## tetragonal RuNiIrAl2 [No. 107]
GGA-PBE results
density ρ: 9.973 g/cm^3
average nearest-neighbour interatomic distance: 2.484 Å
length of lattice vector a: 3.019 Å
lattice parameter c: 14.83 Å
Ir-site bond length averaged over the 14 nearest neighbours: 2.822 Å

## cubic BaSnO3 [Pm-3m], at 4 GPa
GGA-PBE results
density ρ: 7.133 g/cm^3
average nearest-neighbour interatomic distance: 2.240 Å
Sn-site bond length averaged over the 6 nearest neighbours: 2.068 Å
experimental value: BaSnO3 (Pm-3m) at ambient pressure: density = 7.238 g/cm³

## tetragonal YTaO4 [No. 88]
PET-OMAD-S (machine-learned potential) results
remark: doubtful: the cell is unstable against strain in DFT
elastic modulus C11: 243.1 GPa
elastic modulus C12: 140.0 GPa
elastic modulus C13: 63.86 GPa
elastic modulus C33: 207.5 GPa
elastic modulus C44: 25.43 GPa

## WAs2 [I4/mmm]
MACE-MPA-0 (machine-learned potential) results
remark: without LO-TO splitting
top zone-centre optical mode: 193 cm⁻¹

## orthorhombic Pt3Fe2Ni [No. 25]
MACE-MPA-0 (machine-learned potential) results
Voigt–Reuss–Hill shear modulus: 78.26 GPa
isotropic Young's modulus in the Voigt–Reuss–Hill (VRH) scheme: 209.3 GPa

## rhombohedral Y2Ni2SiTe [No. 160], (0001) in-plane biaxial strain of -1%
DFT-LDA results
computed energy band gap: 0.3 eV

## trigonal MgIn2HfO6 [No. 164]
DFT-LDA results
me*: 0.30 m0

## tetragonal Zn2HgTe3 [No. 119], lattice fixed to that of Cd2HgTe3
GGA-PBEsol results
average nearest-neighbour interatomic distance: 2.791 Å
Zn-site bond length averaged over the 4 nearest neighbours: 2.769 Å

## baddeleyite-type HfO2, at a pressure of 9 GPa
GGA-PBE results
me*: 1.32 m0

## cubic TaW3 [No. 223], (110) in-plane biaxial strain of +1%
DFT-LDA results
DOS within ~0.2 eV of EF: 0.674 states/eV per atom
energy relative to the unstrained structure: 4.005 meV atom⁻¹
mean in-plane normal stress in the tension-positive convention: 3.935 GPa

## orthorhombic Ge3Si3N8 [No. 44], (001) in-plane biaxial strain of -0.75%
GGA-PBEsol results
energy relative to the unstrained structure: 1.858 meV atom⁻¹
mean in-plane normal stress in the tension-positive convention: -3.829 GPa

## tetragonal Sr2AgO4 [No. 139], [100] axis strained uniaxially by +0.5%
GGA-PBE results
lattice parameter c: 12.45 Å
density ρ: 5.489 g/cm^3
average nearest-neighbour interatomic distance: 2.157 Å
minimum first-shell coordination distance d_min of Sr: 2.421 Å
largest Sr–ligand distance in the first coordination shell: 2.919 Å
average transverse strain: -0.086 %